Crystal  Space group  Theory  Result
rhombohedral TiGa$_{2}$CoO$_{6}$  R3  r²SCAN+U  electrons per atom (filled shells, Co 3d) 7.2; band centre from the valence band top (filled shells, Co 3d) -2.29 eV; electrons per atom (filled shells, Ga 4s) 0.5; band centre from the valence band top (filled shells, Ga 4s) -6.47 eV; electrons per atom (filled shells, Ga 4p) 0.7; band centre from the valence band top (filled shells, Ga 4p) -4.54 eV
monoclinic AuPd$_{8}$As$_{2}$  C2/m  DFT (r2SCAN)  electrons per atom (filled shells, As 4p) 3.3; band centre from the Fermi level (filled shells, As 4p) -5.22 eV
orthorhombic AgK$_{2}$SbS$_{4}$  Pnn2  r²SCAN+rVV10  electrons per atom (filled shells, K 3p) 6.0; band centre from the valence band top (filled shells, K 3p) -13.51 eV; electrons per atom (filled shells, Ag 4d) 9.8; band centre from the valence band top (filled shells, Ag 4d) -3.20 eV; electrons per atom (filled shells, Sb 5s) 1.4; band centre from the valence band top (filled shells, Sb 5s) -11.09 eV
monoclinic NbSrBa$_{2}$O$_{6}$  P2$_{1}$/c  DFT (r2SCAN)  electrons per atom (filled shells, Ba 5p) 5.9; band centre from the Fermi level (filled shells, Ba 5p) -10.55 eV; electrons per atom (filled shells, Nb 4d) 2.5; band centre from the Fermi level (filled shells, Nb 4d) -2.98 eV; electrons per atom (filled shells, O 2p) 5.1; band centre from the Fermi level (filled shells, O 2p) -1.49 eV
C14H12N4O3S  P21  r²SCAN+rVV10  electrons per atom (filled shells, C 2p) 2.7; band centre from the valence band top (filled shells, C 2p) -4.84 eV; electrons per atom (filled shells, H 1s) 0.7; band centre from the valence band top (filled shells, H 1s) -5.69 eV; electrons per atom (filled shells, O 2p) 4.5; band centre from the valence band top (filled shells, O 2p) -3.59 eV
orthorhombic Fe$_{2}$MoB$_{4}$  Immm  DFT (r2SCAN)  electrons per atom (filled shells, Mo 4d) 5.1; band centre from the Fermi level (filled shells, Mo 4d) -4.48 eV; electrons per atom (filled shells, Fe 3d) 6.7; band centre from the Fermi level (filled shells, Fe 3d) -2.85 eV; electrons per atom (filled shells, B 2p) 2.6; band centre from the Fermi level (filled shells, B 2p) -5.96 eV
monoclinic InAgCu$_{3}$  C2/m  DFT (r2SCAN)  electrons per atom (filled shells, Cu 3d) 9.8; band centre from the Fermi level (filled shells, Cu 3d) -2.99 eV; electrons per atom (filled shells, Ag 4d) 9.8; band centre from the Fermi level (filled shells, Ag 4d) -4.99 eV; electrons per atom (filled shells, In 5s) 1.3; band centre from the Fermi level (filled shells, In 5s) -6.28 eV
orthorhombic ZnAgCu$_{2}$  Pmmn  DFT (r2SCAN)  electrons per atom (filled shells, Cu 3d) 9.8; band centre from the Fermi level (filled shells, Cu 3d) -2.95 eV; electrons per atom (filled shells, Ag 4d) 9.8; band centre from the Fermi level (filled shells, Ag 4d) -5.45 eV; electrons per atom (filled shells, Zn 3d) 10; band centre from the Fermi level (filled shells, Zn 3d) -7.69 eV
GdMnGe2O7  Cmme  r²SCAN+U  electrons per atom (filled shells, Ge 4s) 0.6; band centre from the valence band top (filled shells, Ge 4s) -7.53 eV; electrons per atom (filled shells, Ge 4p) 0.9; band centre from the valence band top (filled shells, Ge 4p) -4.57 eV; electrons per atom (filled shells, O 2p) 5.0; band centre from the valence band top (filled shells, O 2p) -2.80 eV
rhombohedral Au$_{2}$Pt$_{3}$  R$\bar{3}$m  DFT (r2SCAN)  electrons per atom (filled shells, Pt 5d) 9.0; band centre from the Fermi level (filled shells, Pt 5d) -2.93 eV; electrons per atom (filled shells, Au 5d) 9.7; band centre from the Fermi level (filled shells, Au 5d) -4.25 eV
monoclinic AgBr$_{2}$Cl  Cm  r²SCAN+rVV10  electrons per atom (filled shells, Ag 4d) 9.9; band centre from the valence band top (filled shells, Ag 4d) -2.59 eV; electrons per atom (filled shells, Br 4p) 5.1; band centre from the valence band top (filled shells, Br 4p) -2.70 eV; electrons per atom (filled shells, Cl 3p) 5.4; band centre from the valence band top (filled shells, Cl 3p) -3.23 eV
orthorhombic PbNaClF$_{2}$  Cmcm  DFT (r2SCAN)  electrons per atom (filled shells, F 2p) 5.7; band centre from the valence band top (filled shells, F 2p) -2.99 eV
monoclinic GdSO$_{5}$H  P2$_{1}$/c  DFT (r2SCAN)  electrons per atom (filled shells, S 3p) 1.2; band centre from the valence band top (filled shells, S 3p) -6.12 eV; electrons per atom (filled shells, O 2p) 4.9; band centre from the valence band top (filled shells, O 2p) -2.62 eV
rhombohedral AgCu$_{2}$RhSc$_{4}$  R$\bar{3}$m  DFT (r2SCAN)  electrons per atom (filled shells, Sc 3d) 1.9; band centre from the Fermi level (filled shells, Sc 3d) -2.03 eV; electrons per atom (filled shells, Rh 4d) 8.4; band centre from the Fermi level (filled shells, Rh 4d) -2.87 eV; electrons per atom (filled shells, Cu 3d) 9.7; band centre from the Fermi level (filled shells, Cu 3d) -3.29 eV
orthorhombic In$_{4}$PdLa  Cmcm  DFT (r2SCAN)  electrons per atom (filled shells, In 5s) 1.1; band centre from the Fermi level (filled shells, In 5s) -5.62 eV; electrons per atom (filled shells, In 5p) 2.0; band centre from the Fermi level (filled shells, In 5p) -3.02 eV
hexagonal Rh$_{6}$CaGe$_{3}$Si  P$\bar{6}$m2  DFT (r2SCAN)  electrons per atom (filled shells, Rh 4d) 8.4; band centre from the Fermi level (filled shells, Rh 4d) -2.66 eV; electrons per atom (filled shells, Ge 4s) 1.4; band centre from the Fermi level (filled shells, Ge 4s) -9.23 eV; electrons per atom (filled shells, Ge 4p) 2.8; band centre from the Fermi level (filled shells, Ge 4p) -3.81 eV
triclinic C$_{24}$H$_{16}$Cl$_{2}$CuN$_{2}$O$_{4}$  P$\bar{1}$  r²SCAN+rVV10  electrons per atom (filled shells, N 2p) 3.4; band centre from the valence band top (filled shells, N 2p) -5.11 eV; electrons per atom (filled shells, H 1s) 0.7; band centre from the valence band top (filled shells, H 1s) -6.18 eV; electrons per atom (filled shells, Cu 3d) 9.3; band centre from the valence band top (filled shells, Cu 3d) -2.21 eV
orthorhombic VAg$_{5}$S$_{4}$Br$_{2}$  Amm2  DFT (r2SCAN)  electrons per atom (filled shells, Ag 4d) 9.8; band centre from the valence band top (filled shells, Ag 4d) -3.04 eV; electrons per atom (filled shells, V 3d) 3.7; band centre from the valence band top (filled shells, V 3d) -2.58 eV; electrons per atom (filled shells, S 3p) 4.7; band centre from the valence band top (filled shells, S 3p) -3.02 eV
triclinic C$_{11}$H$_{9}$BrCl$_{2}$O$_{2}$  P$\bar{1}$  r²SCAN+rVV10  electrons per atom (filled shells, C 2p) 2.7; band centre from the valence band top (filled shells, C 2p) -4.95 eV; electrons per atom (filled shells, H 1s) 0.7; band centre from the valence band top (filled shells, H 1s) -5.52 eV; electrons per atom (filled shells, O 2p) 4.4; band centre from the valence band top (filled shells, O 2p) -3.67 eV
rhombohedral lithium hexafluorotantalate  R$\bar{3}$  DFT (r2SCAN)  electrons per atom (filled shells, Ta 5d) 2.0; band centre from the valence band top (filled shells, Ta 5d) -2.70 eV; electrons per atom (filled shells, F 2p) 5.5; band centre from the valence band top (filled shells, F 2p) -1.24 eV
rhombohedral SrBa$_{2}$TeO$_{6}$  R$\bar{3}$  DFT (r2SCAN)  electrons per atom (filled shells, O 2p) 5.2; band centre from the valence band top (filled shells, O 2p) -1.62 eV
Ce6PuCoSn2  Fm-3m  DFT (r2SCAN)  electrons per atom (filled shells, Sn 5p) 2.8; band centre from the Fermi level (filled shells, Sn 5p) -1.40 eV
Sc4HfZr  C2/c  DFT (r2SCAN)  electrons per atom (filled shells, Sc 3d) 1.8; band centre from the Fermi level (filled shells, Sc 3d) -0.92 eV; electrons per atom (filled shells, Hf 5d) 3.1; band centre from the Fermi level (filled shells, Hf 5d) -1.25 eV; electrons per atom (filled shells, Zr 4d) 3.2; band centre from the Fermi level (filled shells, Zr 4d) -1.26 eV
orthorhombic GaCoMnTi  Pmmm  DFT (r2SCAN)  electrons per atom (filled shells, Ga 4s) 1.2; band centre from the Fermi level (filled shells, Ga 4s) -7.39 eV; electrons per atom (filled shells, Ga 4p) 2.7; band centre from the Fermi level (filled shells, Ga 4p) -3.32 eV
HfWMn  Imma  DFT (r2SCAN)  electrons per atom (filled shells, Hf 5d) 3.1; band centre from the Fermi level (filled shells, Hf 5d) -2.04 eV; electrons per atom (filled shells, W 5d) 5.1; band centre from the Fermi level (filled shells, W 5d) -2.52 eV; electrons per atom (filled shells, Mn 3d) 5.8; band centre from the Fermi level (filled shells, Mn 3d) -2.14 eV
monoclinic GaZn$_{2}$Sr$_{2}$  C2/m  DFT (r2SCAN)  electrons per atom (filled shells, Zn 3d) 10; band centre from the Fermi level (filled shells, Zn 3d) -7.23 eV; electrons per atom (filled shells, Ga 4s) 1.7; band centre from the Fermi level (filled shells, Ga 4s) -5.89 eV; electrons per atom (filled shells, Ga 4p) 3.5; band centre from the Fermi level (filled shells, Ga 4p) -1.62 eV
Tl3InO6  R-3  DFT (r2SCAN)  electrons per atom (filled shells, Tl 6s) 0.8; band centre from the valence band top (filled shells, Tl 6s) -4.92 eV; electrons per atom (filled shells, Tl 6p) 0.7; band centre from the valence band top (filled shells, Tl 6p) -2.44 eV; electrons per atom (filled shells, In 5s) 0.5; band centre from the valence band top (filled shells, In 5s) -4.32 eV
cubic CoMnCrSi  F$\bar{4}$3m  DFT (r2SCAN)  electrons per atom (filled shells, Si 3p) 3.1; band centre from the Fermi level (filled shells, Si 3p) -4.81 eV
Na3Er2SbTe6  C2/m  r²SCAN+rVV10  electrons per atom (filled shells, Er 5d) 1.9; electrons per atom (filled shells, Sb 5s) 2.0; band centre from the valence band top (filled shells, Sb 5s) -8.26 eV; electrons per atom (filled shells, Sb 5p) 2.5; electrons per atom (filled shells, Te 5s) 1.8; band centre from the valence band top (filled shells, Te 5s) -10.38 eV
tetragonal Zn$_{2}$Hf$_{2}$Mg  P4/mbm  DFT (r2SCAN)  electrons per atom (filled shells, Hf 5d) 3.6; band centre from the Fermi level (filled shells, Hf 5d) -1.65 eV; electrons per atom (filled shells, Zn 3d) 9.9; band centre from the Fermi level (filled shells, Zn 3d) -7.38 eV
hexagonal SnAuAg$_{6}$  P$\bar{6}$m2  DFT (r2SCAN)  electrons per atom (filled shells, Sn 5p) 3.3; band centre from the Fermi level (filled shells, Sn 5p) -3.41 eV
LiSr4Mo3O12  Im-3m  r²SCAN+U  electrons per atom (filled shells, Mo 4d) 3.6; band centre from the valence band top (filled shells, Mo 4d) -4.93 eV; electrons per atom (filled shells, O 2p) 5.0; band centre from the valence band top (filled shells, O 2p) -3.55 eV